First-principles data

At the r2SCAN level, palladium dissolved at low concentration in Ti$_{5}$Si$_{4}$ [#62] shows a heat of solution of Pd of -0.46 eV, a heat of solution of Pd at saturation of 0.55 eV and a change of volume by one atom of Pd of -3.1 Å³.

At the r2SCAN level, palladium dissolved at low concentration in Mo$_{3}$N$_{2}$ [#166] shows a heat of solution of Pd of 0.84 eV, a heat of solution of Pd at saturation of 1.01 eV and a change of volume by one atom of Pd of 0.2 Å³.

According to r2SCAN, palladium dissolved at low concentration in V$_{9}$Fe$_{3}$Ga$_{4}$ [#6] has a heat of solution of Pd of -0.65 eV, a heat of solution of Pd at saturation of 0.32 eV and a change of volume by one atom of Pd of 2.5 Å³.

According to r2SCAN, palladium dissolved at low concentration in Co$_{21}$Sn$_{2}$B$_{6}$ [#225] has a heat of solution of Pd of 0.03 eV, a heat of solution of Pd at saturation of 1.04 eV and a change of volume by one atom of Pd of 4.6 Å³.